compound, space group, case, functional, remark, computed E_gap [eV]
(10-10) ScAlN2 surface, R-3m, 3.5 Å thick film, PBEsol, -, 1.56
ZnTiO2Cl2, Pmm2, "2D sheet, thickness of 2 layers", LDA+U, -, 1.51
Ge2BiSb3Te5Se3, Cm, -, HSE06, "doubtful: the step to a band edge, which was taken from another method's bands, may not hold here", 0.47
(001) sodium magnesium fluoride surface, Pnma, 8.0 Å thick film, HSE06@PBE, -, 8.04